Calculated properties

## INT2 for cleavage of the Si-Ge bond of the SiGe model cluster SiH<sub>2</sub>(GeH<sub>3</sub>)-GeH<sub>3</sub> by F⁻ in aqueous solution, 4 further explicit waters, etchant at 1 mol/L, associative path; at this point: with the bond broken and a new group on the center
ωB97M-V/SMD//B3LYP-D4 results
bond order (Wiberg) of the Si–Ge linkage to the departing fragment: 0.07
IAO partial charge of the central Si: 0.87 e
IAO atomic charge on the departing Ge atom: -0.33 e
Wiberg bond index (WBI) for the new Si-F bond: 0.53

## amorphous gallium-zinc oxide (1:2 Ga:Zn), O atom (bonded to 1 Ga and 2 Zn; 3.27 Å from the defect) at an O vacancy holding one H (charge -1; as H on metal; the missing O was bonded to 4 Zn; nearest metals Zn at 1.7 Å, Zn at 2.0 Å, Zn at 2.3 Å, Zn at 2.7 Å and Zn at 3.3 Å)
r2SCAN results
remark: not checked against measurements; a learned potential made the glass; it may ionize in a larger cell; metals trap two of the electrons, and in HSE06 such forms are almost never as stable as charge +1; includes a lasting rearrangement of the glass; without the cell's charged background, about 0.2 eV higher per unit of positive charge; with the core hole its sign may differ
O 1s BE shift (initial state only) vs. mean O BE of the defect-free film: -0.23 eV
O 1s binding energy shift in the initial-state approximation, relative to the same atom without the defect: -0.08 eV

## fcc Al Σ5(001) twist GB with O solute, areal solute density 1.25 atoms/nm²
PBEsol results
remark: the same calculation in r2SCAN missed its lab check
lowest segregation energy E<sub>seg</sub>,min with respect to the most stable solute site in bulk Al (negative if bound): -0.15 eV

## the aqueous cleavage of the Si-O bond of Si(SiH3)3-OH (a cluster model of silicon) by water, 3 further explicit waters, in pure water, associative path
ωB97M-V/SMD//B3LYP-D4 results
remark: this method missed its lab check
Gibbs free energy of association of the separated reactants into the reactant complex at 25 °C: 13.1 kJ mol⁻¹
relative Gibbs energy of TS1 (Si-O bond forming and H transfer, 25 °C, separated reactants taken as zero): 100.8 kJ mol⁻¹
Gibbs energy of the addition intermediate at 25 °C measured from the isolated reactants: 96.5 kJ mol⁻¹
ΔG(separated reactants → TS2) for Si–O bond cleavage with 2 transfers of H at 25 °C: 97.0 kJ mol⁻¹
Gibbs free energy of the product complex relative to the separated reactants at 25 °C: 13.6 kJ mol⁻¹

## hydroxylated wurtzite ZnO(0001) surface with 5.6 OH per nm² in bridge sites, surface O atom (bonded to H and 2 Zn; accepting an H bond from O; 0.2 Å above the adsorbate-free surface's top heavy atom) beside the adsorbed product of the step O-H* + In(NMe2)3 → O-In(NMe2)2* + HNMe2, coverage 0.92 × 10¹⁴ cm⁻²
r2SCAN on r2SCAN+rVV10 geometries results
remark: the slab has an unscreened polarization field; the product may have lower forms; less sure, as electrons probably drifted into a level that the hole pulls down
Bader atomic charge q(O) in the core-hole final state, hole charge counted: -0.81 e

## cobalt metal in P6<sub>3</sub>/mmc, [2-1-13] tensile deformation with full transverse and shear relaxation
RPBE results
remark: not checked against measurements; in PBEsol an instability sets in before the peak
engineering strain at the peak of the tensile stress–strain curve: 10 %

## amorphous In-Ga oxide (In:Ga = 1:1), Ga atom (bonded to 4 O; 3.54 Å from the defect) at an O vacancy (charge +2; the missing O was bonded to 2 In and 2 Ga; nearest metals Ga at 2.0 Å, Ga at 2.1 Å, In at 2.4 Å, In at 2.5 Å and Ga at 3.2 Å)
r2SCAN results
remark: not checked against measurements; a learned potential made the glass; without the cell's charged background, about 0.2 eV higher per unit of positive charge; with the core hole its sign may differ
Ga 1s BE shift (initial state only) vs. mean Ga BE of the defect-free film: -0.03 eV
Ga 1s binding energy shift in the initial-state approximation, relative to the same atom without the defect: 0.10 eV

## cobalt monosilicide in P2<sub>1</sub>3, helium interstitial migration, He partial pressure 1 bar, ideal dilute solution model, compounds not considered
r2SCAN + harmonic transition-state theory results
remark: not checked against measurements
base-10 logarithm of the permeability in atoms per meter per second at 100 °C: -70.3
base-10 logarithm of the permeability in atoms per meter per second at 400 °C: -32.0
base-10 logarithm of the permeability in atoms per meter per second at 800 °C: -14.2

## bare buckled-dimer Si(100), p(2×2) cell, following iodine adsorption to 3.4 × 10¹⁴ cm⁻², reaction 1/2 I2(g) → I(surface), lateral cell area of 1.18 nm²
RPBE//r2SCAN+rVV10 results
remark: r2SCAN+rVV10 missed its lab check on metals
average reaction energy from zero to this coverage: -1.52 eV
coverage-averaged reaction energy, 1.7 nm⁻² → this coverage: -1.49 eV

## shorted metal-ferroelectric-metal structure of Pca2_1 ZrO<sub>2</sub>(001) with Mo(110) as top and bottom electrodes, 8 cation planes thick, bcc Mo strained to fit the film, abrupt single-domain model, polarization counted from cubic fluorite, with 1/2 O added for each outermost cation at its top interface, polarized toward the top interface, at the interface that the polarization points toward
r2SCAN+rVV10 results
remark: not checked against measurements
areal number density of film O to electrode Mo contacts: 20.0 per nm²
closest O(film)···Mo(electrode) contact: 2.09 Å
⟨d⟩ of O(film)–Mo(electrode) contacts: 2.19 Å
areal number density of film Zr to electrode Mo contacts: 25.0 per nm²
closest Zr(film)···Mo(electrode) contact: 2.92 Å
⟨d⟩ of Zr(film)–Mo(electrode) contacts: 3.29 Å

## Ge substituting for Ti in amorphous Ti<sub>35</sub>Al<sub>15</sub>N<sub>50</sub>, unweighted average over sites
r2SCAN results
remark: not checked against measurements; a learned potential made the glass
substitution energy relative to bulk Ge and bulk Ti: 3.92 eV

## rhombohedral (R3m) InGaZnO<sub>4</sub> in which 4% of the Zn is replaced by Ge ([Ge] = 4.9×10²⁰ cm⁻³), Ga and Zn ordered into separate layers, periodic impurities in the neutral charge state, lattice vectors from r2SCAN before doping, SOC off
r2SCAN results
remark: not checked against measurements
impurity scattering potential for electrons (rms matrix element times cell volume) at q = 0.50 Å⁻¹ and 0.80 eV from the conduction band edge: 110 eV Å³